NiCu2Ag2 [Cm]; WC; N(E) within ~0.4 eV of EF: 0.564 states/eV per atom; energy relative to the composition-weighted average of NiCu4 and NiAg4 in their I4/m forms: 84.29 meV atom⁻¹